{"compound": "alpha-MoB2", "space_group": "P6/mmm", "system": "Na substituting for Mo, 1 in 18", "method": "r²SCAN", "relative change in mean atomic volume [%]": 0.150}